Compound; Space group; Case; Functional; Remark; Result
BaAgSb; I41md; -; r²SCAN + spin-orbit coupling; -; "spin splitting of the valence band 17 meV; spin-splitting energy ΔE (CB) 0.00 meV; CB spin-splitting coefficient α 0.29 eV Å"
Sr2Cu6P3; P-62m; -; DFT (r2SCAN); -; theoretical VBM–CBM gap 0.00 eV
CaLaAgGa; F-43m; -; DFT (r2SCAN); -; DOS at the Fermi level 0.70 per eV per atom
Rb4As2S5; Cm; -; r²SCAN+rVV10 shifted to the HSE06 gap; -; "index of refraction at 589 nm along a principal axis tilted 9° from a 1.94; principal refractive index at 589 nm (axis nearly normal to the ab plane) 2.12; refractive index at 589 nm for light polarized along b 2.13"
YCoGa3; Pnma; -; DFT (r2SCAN); -; "average partial charge on yttrium by Bader partitioning 1.59 e; average partial charge on cobalt by Bader partitioning -0.69 e; average partial charge on gallium by Bader partitioning -0.30 e"
Ni7Ge4; P-6m2; -; DFT (r2SCAN); -; "width of the hyperbolic frequency range 0.12 eV; interband ε2 averaged over 800–2500 nm 27"
MnBr2Cl2; C2/c; -; r²SCAN+U+rVV10; -; "m*h (∥ [101]) 0.040 m0; b-axis hole mass mh,b 9.8 m0; mh at 23° to [001] 27 m0"
La2SnSe; I41/amd; -; r²SCAN+rVV10; metallic, and in good metals electrons carry most of the heat; "B/G 1.76; longitudinal acoustic velocity 4.09 km/s; sound velocity vT (shear mode) 2.32 km/s; Debye velocity 2.58 km/s; TD 242 K; minimum lattice thermal conductivity 0.48 W/m-K"
TlPm(SeO4)2; C2/m; -; DFT (r2SCAN); -; energy offset between the first and second valence bands 0.33 eV
BaLaS2; R-3m; -; r²SCAN+rVV10; -; mean atomic volume 28.3 Å^3/atom
RbPrNb2O7; Imma; -; DFT (r2SCAN); -; crystal density 5.22 g/cm^3
ScTiP2; R-3m; -; DFT (r2SCAN); -; "electric field gradient (EFG) Vzz at scandium nuclei 0.49 ×10²¹ V/m²; asymmetry parameter of the electric field gradient at Sc 0.00; Sc quadrupolar coupling constant CQ (absolute value) 2.62 MHz; highest-frequency Sc NQR line 0.562 MHz; electric field gradient (EFG) Vzz at titanium nuclei -1.05 ×10²¹ V/m²; asymmetry parameter of the electric field gradient at Ti 0.00"
La3Mg4Cu4; Immm; -; DFT (r2SCAN); -; "volume-specific absorption cross-section σ_abs/V of a small sphere in H₂O (400–700 nm) 23 μm²/μm³; volume-specific absorption cross-section σ_abs/V of a small sphere in H₂O (700–1350 nm) 4.6 μm²/μm³"
Ni6Pd2N; Fm-3m; -; DFT (r2SCAN); -; E_form 0.05 eV per atom
Cu2Al2Se3S; C2; -; DFT (r2SCAN); -; elastic tensor component C46 0.1 GPa
RbHgPaCl6; P-31c; -; r²SCAN+rVV10; -; "Pa–Cl nearest-neighbor distance 2.55 Å; Rb–Cl nearest-neighbor distance 3.40 Å; Hg–Cl nearest-neighbor distance 3.41 Å"
GaV2O6; Cm; -; r²SCAN+U; -; "b-axis hole mass mh,b 5.2 m0; c-axis hole mass mh,c 6.3 m0"
RhGa2Al6; P-62m; -; DFT (r2SCAN); -; mean atomic volume 16.2 Å^3/atom
MgSn3; P63/mmc; -; DFT (r2SCAN); -; "width of the hyperbolic frequency range 0.00 eV; interband ε2 averaged over 800–2500 nm 89"
Sr2Mg4Zn3Ga; P-4m2; -; DFT (r2SCAN); -; "ε″ (interband, 0.5 eV) 84; ε″ (interband, 0.75 eV) 47; ε″ (interband, 1 eV) 39; ε″ (interband, 1.25 eV) 25; ε″ (interband, 1.5 eV) 17; ε″ (interband, 2 eV) 9.2"
Ta3NbMn2; P4/mmm; -; DFT (r2SCAN); -; "average partial charge on tantalum by Bader partitioning 0.45 e; average partial charge on niobium by Bader partitioning 0.13 e; average partial charge on manganese by Bader partitioning -0.73 e"
Y2Fe2Rh2IrB4; Fmmm; 193Ir Mössbauer effect; DFT (r2SCAN); -; Ir Mössbauer isomer shift with respect to iridium metal 0.97 mm/s
MgRuTaO6; P42nm; -; DFT (r2SCAN); -; "me* (DOS) 2.9 m0; electron effective density of states (Nc) at 300 K 1.2e+20 cm⁻³; CB1–CB2 separation within the CBM spin channel 0.06 eV; hole effective mass 3.3 m0; mh* (DOS) 7.4 m0; effective valence band density of states (300 K) 5e+20 cm⁻³"
tetragonal SiS2; I-42d; -; DFT (r2SCAN); -; "B/G 1.37; longitudinal acoustic velocity 5.09 km/s; sound velocity vT (shear mode) 3.09 km/s; Debye velocity 3.42 km/s; TD 361 K; minimum lattice thermal conductivity 0.79 W/m-K"
CsCuCrTe2Se; P21/m; -; r²SCAN+rVV10; -; "local magnetic moment on Cu -0.04 μ_B; local magnetic moment on Cr 2.96 μ_B; local magnetic moment on Se -0.08 μ_B"
RbCuPaS3; Cmcm; -; hybrid DFT (HSE06); -; theoretical minimum direct energy gap 2.05 eV
CrSbO4; P21/c; -; r²SCAN+U; -; "me* (DOS) 0.54 m0; electron effective density of states (Nc) at 300 K 9.9e+18 cm⁻³; CB1–CB2 separation within the CBM spin channel 0.69 eV; hole effective mass 8.0 m0; mh* (DOS) 16 m0; effective valence band density of states (300 K) 1.6e+21 cm⁻³"
rock-salt TlI; -; -; r²SCAN+rVV10; -; "Bader volume averaged over Tl sites 33.8 Å³; Bader volume averaged over I sites 50.3 Å³"
CaY2In; P4/mmm; -; DFT (r2SCAN); -; worst-axis ρ0λ 53.2 ×10⁻¹⁶ Ω m²
Ca2CuIn3; Cm; -; DFT (r2SCAN); -; "ε″ (interband, 3 eV) 11; ε″ (interband, 5 eV) 4.7"
Ra3Bi2MgO9; P-3m1; -; DFT (r2SCAN); -; "N_6d(EF) of Ra in states/(eV·Ra atom) 0.002; N_6s(EF) of Bi in states/(eV·Bi atom) 0.00; N_6p(EF) of Bi in states/(eV·Bi atom) 0.001; N_2p(EF) of O in states/(eV·O atom) 0.060"
Y4ZrAl5; P4/mmm; -; DFT (r2SCAN); -; "ε″ (interband, 3 eV) 16; ε″ (interband, 5 eV) 4.4"